Calculated properties

[r²SCAN+rVV10] amorphous Si2N2O network, reaction Si-N + H2S → Si-SH + H-N of one molecule with one Si-N bond, at one 1.87 Å bond picked for a low transition state and for a low product, with the attacked Si bonded to 1 O and 3 N, and the leaving N to 3 Si at angles of 89° and 153° to the bond, with the molecule beside it, before it reacts (remark: a learned potential made the glass): Bader charge of the attacked Si = 3.10 e, Bader charge of the leaving N = -2.27 e, Bader charge of the molecule's S = 0.07 e, Bader charge of the transferred H = -0.04 e
[r²SCAN+rVV10] H-free a-SiO_xC_y with 9 at.% C (cell composition Si42C10O64), reaction Si-C + CH3OH → Si-OCH3 + H-C of one molecule with one Si-C bond, at one 2.05 Å bond picked for a low transition state, with the attacked Si bonded to 2 O and 2 C, and the leaving C to 4 Si at angles of 100°, 101° and 113° to the bond, in the product (remark: the glass is a bond-switching model): Bader charge of the attacked Si = 3.12 e, Bader charge of the leaving C = -2.13 e, Bader charge of the molecule's O = -1.38 e, Bader charge of the transferred H = 0.05 e
[r²SCAN+rVV10] organosilicate glass (SiCOH) with 25% of the bridging O atoms replaced by CH2 (Si32C16O48H32 supercell), reaction Si-C + H2S → Si-SH + H-C of one molecule with one Si-C bond, transition state for one representative 1.85 Å Si–C bond, attacked Si coordinated by 2 O and 2 C, leaving C by 2 H and 2 Si at 110°, 110° and 111° to that bond (remark: the glass is a bond-switching model): Bader charge of the attacked Si = 2.95 e, Bader charge of the leaving C = -1.18 e, Bader charge of the molecule's S = -0.55 e, Bader charge of the transferred H = 0.10 e
[r²SCAN+rVV10] hydrogenated amorphous Si network (H12Si108) in which 10% of the atoms are H, reaction Si-Si + CH3OH → Si-OCH3 + H-Si of one molecule with one Si-Si bond, at one 2.36 Å bond picked as typical, with the attacked Si bonded to 4 Si, and the leaving Si to 4 Si at angles of 88°, 102° and 111° to the bond, in the product (remark: a learned potential made the glass): Bader charge of the attacked Si = 0.68 e, Bader charge of the leaving Si = 0.73 e, Bader charge of the molecule's O = -1.39 e, Bader charge of the transferred H = -0.64 e